DFT results

Within r2SCAN-D4//ωB97X-D3(BJ), gaseous SiF3I (name: trifluoroiodosilane) (remark: not checked against measurements) is found to have an adiabatic EA of 0.89 eV and a VDE (anion) of 2.71 eV.

Within r2SCAN-D4//ωB97X-D3(BJ), gaseous ZnMe(OH) (name: hydroxo(methyl)zinc) (remark: not checked against measurements; more diffuse functions might bind the anion more; the ion is at best metastable) is found to have an adiabatic EA of -0.10 eV and a VDE (anion) of 0.20 eV.